SeOCl₂⁻ formation by electron attachment to gas-phase SeO₂Cl₂ with loss of a neutral oxygen atom; PBE0-D3(BJ)//ωB97X-D3(BJ) (remark: not checked against measurements); reaction threshold energy from thermochemistry at 0 K -0.70 eV
the gas-phase dissociative electron attachment e⁻ + CHF2CF2CH2F → CHF2CFCH2F + F⁻, parent molecule: 1,1,2,2,3-pentafluoropropane; ωB97M-V//ωB97X-D3(BJ) (remark: not checked against measurements); reaction threshold energy from thermochemistry at 0 K 1.71 eV